the gas-phase reaction MoH6 + NH3 → MoH5(NH2) + H2 | ωB97M(2)//PBE0-D3(BJ) (remark: not checked against measurements; the reactants first form a complex; the barrier from the reactants' complex may be much higher) | activation enthalpy at 298 K (one step, from separated reactants) -29.8 kJ/mol
single gas-phase pair of neutral Li and Zn atoms, lowest state found, referenced to the free atoms | scalar-relativistic Hartree-Fock (remark: not checked against measurements) | interaction energy (0.3 Å apart) 747.9 eV | interaction energy (0.35 Å apart) 510.8 eV | interaction energy (0.4 Å apart) 365.1 eV | interaction energy (0.45 Å apart) 270.3 eV | interaction energy (0.5 Å apart) 205.0 eV | interaction energy (0.6 Å apart) 121.7 eV
the gas-phase reaction MoOCl4 → MoOCl3 + Cl | a collision-limit estimate on ωB97M-V//PBE0-D3(BJ) (remark: not checked against measurements) | log10 of an upper bound on the high-pressure rate constant in s⁻¹ (200 °C) -1.8 | log10 of an upper bound on the high-pressure rate constant in s⁻¹ (300 °C) 1.6 | log10 of an upper bound on the high-pressure rate constant in s⁻¹ (400 °C) 4.0
clean NiSi(010) (Pnma setting, b the shortest axis), surface Ni atom (bonded to 4 Si, and to Cl of the adsorbate; 0.1 Å above the adsorbate-free surface's top heavy atom; one of 2 alike) beside intact adsorbed MoCl5, areal coverage of 0.89 per square nanometer | r²SCAN ΔSCF on r²SCAN+rVV10 geometries (remark: its lab check passed, but had no case like this; the thin slab distorts; the surface is metastable, as it has a lower form; partly dissociated, with a bond stretched by over 18%; its calibration, in a metal, may not carry over; at best metastable, as a reacted form is lower) | core-level Ni 2p3/2 binding energy (from the Fermi level, calibrated to one measured line) 852.85 eV
Si(111), with one H on each top Si atom, etch step (*Si)2SiF2 + HF(g) → (*Si)SiF3 + *SiH (HF breaking the Si-Si back bond; once the site has reacted with 1 HF), 1.15 nm² cell | transition-state theory on ωB97M-V//r²SCAN+rVV10 (remark: r2SCAN+rVV10 missed its lab check on barriers) | log10 of the rate of crossing the barrier in s⁻¹ (from the gas at 1 Torr, per free site, 25 °C) -17.1 | log10 of the rate of crossing the barrier in s⁻¹ (from the gas at 1 Torr, per free site, 250 °C) -8.7 | log10 of the rate of crossing the barrier in s⁻¹ (from the gas at 1 Torr, per free site, 600 °C) -4.1 | log10 of the rate constant of crossing the barrier in s⁻¹ (from the adsorbed state, 25 °C) -11.6 | log10 of the rate constant of crossing the barrier in s⁻¹ (from the adsorbed state, 250 °C) -1.7
N-doped 2H-WS₂ (P63/mmc) with 2.08% of S sites substituted (7.7×10²⁰ cm⁻³), neutral dopants periodically arranged in the layered bulk, cell fixed to the undoped r2SCAN+rVV10 one, spin-orbit interaction omitted | LAK on r²SCAN+rVV10 geometries (remark: not checked against measurements) | energy of the conduction valley at 0.25 of the way from K to H relative to the band edge (undoped host) 0.164 eV | change on doping in the energy of the conduction valley at 0.25 of the way from K to H relative to the band edge -0.086 eV
single gas-phase pair of neutral Ni and Ag atoms, lowest state found, referenced to the free atoms | scalar-relativistic r²SCAN (remark: not checked against measurements) | interaction energy (0.3 Å apart) 8319.9 eV | interaction energy (0.35 Å apart) 5593.1 eV | interaction energy (0.4 Å apart) 3881.8 eV | interaction energy (0.45 Å apart) 2791.1 eV | interaction energy (0.5 Å apart) 2035.4 eV | interaction energy (0.6 Å apart) 1061.9 eV
C11b WSi₂ | r²SCAN + Boltzmann transport with electron-phonon scattering (remark: this method missed its lab check) | phonon-limited resistivity at 295 K (along a) 12.6 μΩ cm | phonon-limited resistivity at 295 K (along c) 8.41 μΩ cm | phonon-limited resistivity at 295 K (from the conductivity's mean over directions) 10.8 μΩ cm | electron mean free path at 295 K, as ρλ over the phonon-limited resistivity 47.2 nm
Si₃₂P₄O₇₄ model of phosphosilicate glass with one phosphorus atom per eight silicon atoms, reaction Si-O + HBr → Si-Br + H-O of one molecule with one Si-O bond, single reaction site picked for a low TS: breaking bond 1.63 Å, first shell of attacked Si 4 O, first shell of leaving O 2 Si, angle at leaving atom 127° | transition-state theory on r²SCAN+rVV10 (remark: not checked against measurements; the glass is a bond-switching model; rough, as the saddle's unstable mode wasn't resolved; no tunnelling or back reaction) | log10 of the prefactor in s⁻¹ (including the zero-point term, 25 °C) 11.6 | log10 of the rate constant in s⁻¹ (once the molecule is beside the bond, 400 °C) 5.2 | log10 of the rate per bond in s⁻¹ (in equilibrium with the gas at 1 bar, 400 °C) 0.2 | log10 of the prefactor in s⁻¹ (including the zero-point term, 400 °C) 11.7 | log10 of the rate constant in s⁻¹ (once the molecule is beside the bond, 900 °C) 7.9 | log10 of the rate per bond in s⁻¹ (in equilibrium with the gas at 1 bar, 900 °C) 2.3
Mg substituting for Al at the Σ3 (112)[1-10] symmetric tilt grain boundary in CsCl-type NiAl, 2.49 solute atoms per nm² | r2SCAN | shortest Mg-Ni distance 2.51 Å | shortest Mg-Al distance 2.62 Å | Bader charge of the Mg solute 1.58 e | expansion normal to the boundary, relative to the clean one 0.04 Å
gaseous SiClBrI, name: bromochloroiodosilyl radical | CCSD(T)//ωB97X-D3(BJ) (remark: not checked against measurements) | vertical ionization energy 8.48 eV | vertical electron affinity 2.16 eV | adiabatic electron affinity 3.12 eV | anion vertical detachment energy 3.75 eV
dissociation of adsorbed C₂H₄ into adsorbed CH₂CH and an adsorbed H atom on Ni-terminated δ-Ni₂Si(100) (axes b < a < c) | harmonic transition-state theory on r²SCAN+rVV10//rev-vdW-DF2 (remark: the same calculation in rev-vdW-DF2 missed its lab check on barriers) | log10 of the forward rate constant in s⁻¹ (200 °C) 4.2 | log10 of the forward rate constant in s⁻¹ (300 °C) 5.6 | log10 of the forward rate constant in s⁻¹ (400 °C) 6.6 | log10 of the backward rate constant in s⁻¹ (300 °C, per site at unit coverages) 9.3 | log10 of the reaction probability per collision from the gas (300 °C) 0.0
amorphous InGaZnO4 of low density (5.24 g/cm³), O atom (bonded to 1 In, 1 Ga and 1 Zn; 3.40 Å from the defect) at an O vacancy (charge 0; the missing O was bonded to 2 Ga and 1 Zn; nearest metals Ga at 1.5 Å, Ga at 1.6 Å, Zn at 1.9 Å, Zn at 3.1 Å and Ga at 3.7 Å) | r2SCAN (remark: such values missed their lab check; a learned potential made the glass) | quadrupole coupling C_Q of ¹⁷O 5.28 MHz | field-gradient asymmetry η 0.20
amorphous HfO₂ surface with an OH density of 6.7 nm⁻², reaction O-H* + Ru(tmm)(CO)3 → O-Ru(CO)3(tmm·H)* (Ru(tmm)(CO)3 = tricarbonyl(trimethylenemethane)ruthenium) at a full inhibitor layer of aniline (bound by aniline + OH* → C6H6N* + H2O; 4.2 per nm²), 1.19 nm² supercell | r²SCAN+rVV10 (remark: not checked against measurements; from a constrained structure, not a true saddle; one patch of a glass that a learned potential made) | transition-state energy (relative to the separated reactants) 4.08 eV | activation barrier (from the adsorbed state) 4.57 eV | shift of the transition-state energy by the inhibitor (inhibited less uninhibited surface, each at its best site) 3.79 eV
4H-SiC [P6₃mc], Al–H complex (Al_Si–Hᵢ), 4H polytype, charge -1, spin 1/2, on the quasi-cubic site of Si, about Cs symmetry, nucleus: C with 4 Si at 1.88 to 1.91 Å, 2.3 Å from the atom with the most spin | r²SCAN on HSE06 geometries (remark: this charge is never the stable one; in a test radical the isotropic part was over 25% off the all-electron value) | isotropic ¹³C hyperfine coupling a 19.8 MHz | axial ¹³C hyperfine coupling b (A∥ = a + 2b) 4.00 MHz
gas-phase dissociative electron attachment e⁻ + SiMe2(OSiH3) → SiMe2 + SiH3O⁻ | B2GP-PLYP-D3(BJ)//ωB97X-D3(BJ) (remark: not checked against measurements) | thermochemical threshold energy at 0 K 1.47 eV
a shorted capacitor of polar (Pca21) Hf0.5Zr0.5O2 (111) between Ru(0001) electrodes, 6 cation planes thick, ordered alloy, hcp Ru strained to fit the film, abrupt single-domain model, polarization counted from cubic fluorite, polarized from bottom to top, with one O vacancy just above cation plane 5 from the bottom (by its place in the cubic fluorite), on a site that is threefold in the bulk, one per 45 Å², neutral cell | PBEsol with a finer k-mesh on r²SCAN+rVV10 geometries (remark: not checked against measurements) | vacancy formation energy (relative to O2 at 0 K, uncorrected) 5.10 eV
amorphous In-Ga-Zn oxide (In:Ga:Zn = 4:1:1), O atom (bonded to 2 In and 1 Zn at 1.94 to 2.07 Å), defect-free, quenched sample 1 | HSE06 on r²SCAN geometries (remark: such values missed their lab check; a learned potential made the glass) | quadrupole coupling C_Q of ¹⁷O 1.88 MHz
HfF4(100) with one added HfF4 unit, ligand transfer F* + HCl → Cl* + HF, which hands Cl to the added Hf atom (originally bonded to 6 F), 1.52 nm² cell | r²SCAN+rVV10 | zero-point correction to the activation barrier (from the adsorbed state) -0.05 eV | zero-point correction to the transition-state energy (relative to the separated reactants) 0.02 eV | zero-point correction to the adsorption energy before reaction 0.07 eV | zero-point correction to the reaction energy (from the separated reactants to the separated products) 0.05 eV
neodymium-doped wurtzite AlN (25% of cation sites), cell and ions relaxed to zero stress, one Al₃₆Nd₁₂N₄₈ SQS cell, single ferroelectric domain | r2SCAN (remark: not checked against measurements) | elastic constant C11 262 GPa | elastic constant C12 119 GPa | elastic constant C13 104 GPa | elastic constant C33 274 GPa | elastic constant C44 73 GPa
amorphous Al₂O₃ with 7.2 F/nm², reaction Al(py)* + pyridine(g) → Al(py)2* (py = pyridine) at a top Al atom (originally bonded to 2 O and 2 F), 1.11 nm² surface cell | ωB97M-V//r²SCAN+rVV10 (remark: not checked against measurements; a state may be metastable; crowded by its periodic images; one patch of a glass that a learned potential made; the surface is metastable, as it has a lower form) | reaction energy of the ligand's uptake -0.81 eV
Ga₂O₃ (amorphous), Ga atom (neighbours O at 1.86, 1.90 and 1.92 Å; H at 1.58 Å; nearest metal Ga at 3.02 Å; 1.58 Å from the defect) at an O vacancy holding one H (charge 0; as H on metal; the missing O was bonded to 3 Ga; nearest metals Ga at 1.9 Å, Ga at 2.0 Å, Ga at 2.4 Å, Ga at 3.4 Å and Ga at 3.6 Å) | HSE06 on r²SCAN geometries (remark: not checked against measurements; a learned potential made the glass; it may ionize in a larger cell; this method's Ga and In couplings were 30 to 70% too small in two measured radicals; the isotropic part lacks core polarization; this form is never the stable one in HSE06) | isotropic ⁶⁹Ga hyperfine coupling 1187 MHz | principal ⁶⁹Ga hyperfine value (smallest in size) 1167 MHz | principal ⁶⁹Ga hyperfine value (middle in size) 1168 MHz | principal ⁶⁹Ga hyperfine value (largest in size) 1227 MHz
a-Si₃N₄ with 4.3 NH₂/nm² and 4.3 NH/nm², reaction [C4H7O2]* + Mo(CO)6 → [C4H7O2]Mo(CO)5* + CO at a full inhibitor layer of butanoic acid (bound by nPrCOOH + NH2* → C4H7O2* + NH3; 4.3 per nm²), less one molecule per cell,, cell footprint 1.16 nm², gas pressure set to 10 Pa | transition-state theory on optB88-vdW//r²SCAN+rVV10 (remark: not checked against measurements; its edge-sharing tetrahedra may be unusually reactive; one patch of a glass that a learned potential made; the slab has a lower form; with estimated vibrations) | log10 of the net rate per site in s⁻¹, ignoring competing reactions (150 °C) -7.1 | log10 of the net rate per site in s⁻¹, ignoring competing reactions (250 °C) -5.8 | log10 of the net rate per site in s⁻¹, ignoring competing reactions (350 °C) -4.9
H diffusion from a deeper to a shallower site at Al/Rh-terminated RhAl(110), 1.3 H atoms/nm², from the lowest-energy site at a depth of 2.15–4.3 Å to the lowest-energy site within 2.15 Å below the surface | RPBE on rescaled rev-vdW-DF2 geometries (remark: not checked against measurements) | overall barrier (without zero-point energy) 0.23 eV
dehydrated amorphous SiO₂ with strained, exposed Si sites and 1.4 free OH/nm², N atom (in C9H17N2Zr; bonded to 2 C and Zr; N-C 1.44 to 1.45 Å, N-Zr 2.05 Å) of reacted ZrCp(NMe2)3 (split into C9H17N2Zr (on O) and C2H6N (on Si)), areal coverage of 0.69 per square nanometer | HSE06 ΔSCF on r²SCAN+rVV10 geometries (remark: its lab check passed, but had no case like this; one small patch, and a learned potential made the glass; the surface is metastable, as it has a lower form; other products may be lower) | core-level N 1s binding energy (from the vacuum level of the adsorbate-free surface, calibrated to one measured line) 402.91 eV
Al₃Sc [Pm3̄m], unsupported 0.61-nm-thick nanosheet with (100) faces, made, ordered array of 6 nitrogen adatoms per nm² on the upper face of 3 atomic layers ending in aluminum on both sides | RPBE on rescaled r²SCAN geometries (remark: this method missed its lab check on elements' work functions) | work function (mean of the top and bottom faces) 4.20 eV
interstitial O at the asymmetric 64° grain boundary (8 -9 1 12)/(3 2 -5 -18) in hcp Ru, site ranked 12 of 159 from the most stable by a learned potential, 0.8 solute atoms per nm² | LAK + Landauer transport (remark: the same calculation in r2SCAN missed its lab check on pure metals' clean boundaries; the solute changed the boundary's structure) | specific resistance added to the clean boundary's 0.048 fΩ m² | specific resistance 0.746 fΩ m² | mean electron reflection probability (incident from the (8 -9 1 12) grain) 55.5 % | mean electron reflection probability (incident from the (3 2 -5 -18) grain) 57.3 % | Landauer conductance per area 0.7556 ×10¹⁵ S/m²
bare hexagonal La2O3(0001), reaction MoO2Cl2 → MoO2Cl* + Cl* (dissociative adsorption), 1.20 nm² surface cell | rev-vdW-DF2//r²SCAN+rVV10 (remark: r2SCAN+rVV10 missed its lab check on barriers; a higher saddle may lie on the way; a lower path may exist; the saddle covers only a later part of the step) | activation barrier (from the adsorbed state) 0.46 eV | transition-state energy (relative to the separated reactants) -1.75 eV | reverse barrier 0.96 eV | overall barrier (largest rise from any state to a later one) 0.46 eV
an O vacancy with added 2 H near the interface of amorphous HfO2 on amorphous In2O3, 0.6 Å into the amorphous In2O3 from interface 1 | HISS (remark: one site in one model; a lower structure may be missing; the passivant doesn't stay bonded at the defect; not checked against measurements) | binding energy (positive if bound) relative to 2 free H atoms (charge +2 before and after) 6.18 eV
NiCl2(10-14), reaction Ni(NMe2)* + Cl* → Ni vacancy + NiCl(NMe2)(g) at a top Ni atom (originally bonded to 5 Cl), 1.44 nm² cell | r²SCAN+rVV10 (remark: not checked against measurements) | desorption energy of the etch product 3.46 eV
gaseous RuBr4, name: ruthenium tetrabromide | ωB97M-V//ωB97X-D3(BJ) | Ru 4d share of the orbital emptied by vertical ionization 54 % | Br 4p share of the orbital emptied by vertical ionization 46 % | root-mean-square radius of the orbital emptied by vertical ionization 1.9 Å
indium-doped wurtzite GaN (16.7% of cation sites), (0001) epitaxial film, +2% biaxial strain, alloy modeled by one Ga₄₀In₈N₄₈ SQS | r²SCAN+rVV10 (remark: not checked against measurements) | lattice constant a 3.301 Å | lattice constant c 5.202 Å